First-principles data

formula; symmetry; case; theory; remark; A(¹¹B) principal value (smallest in magnitude) [MHz]; intermediate-magnitude principal value of the ¹¹B hyperfine tensor [MHz]; ¹¹B principal hyperfine component Azz (largest in magnitude) [MHz]; core spin-polarisation contribution to the ¹¹B Fermi contact term [MHz]
h-BN; P63/mmc; N on B's site next to a vacancy of B, at the measured lattice, charge -2, spin 1/2, about C1 symmetry, nucleus: B with 3 N at 1.42 to 1.52 Å, 2.55 Å from the atom with the most spin; hybrid DFT (HSE06); in a test radical the isotropic part was over 25% off the all-electron value; -0.20; 2.00; 4.19; -2.10
zinc-blende gallium(III) arsenide; -; B_Ga–H_i, charge 0, spin 1/2, about C3v symmetry, nucleus: B with 1 H at 1.23 Å and 3 As at 2.12 Å, part of the defect, 3.25 Å from the atom with the most spin; hybrid DFT (HSE06); in a test radical the isotropic part was over 25% off the all-electron value; 87.1; 87.1; 122; -12.8